HSE06 with spin–orbit coupling predicts that electrons in rhombohedral BiAgSe₂ has a highest power factor over relaxation time (300 K) of 4.9 ×10¹⁰ W/(m K² s), a highest power factor over relaxation time (600 K) of 17 ×10¹⁰ W/(m K² s) and a highest power factor over relaxation time (900 K) of 41 ×10¹⁰ W/(m K² s). r2SCAN meta-GGA predicts that ScHfN2 in P4/mmm has a plasma energy (a) of 7.0 eV and a plasma energy (c) of 6.7 eV.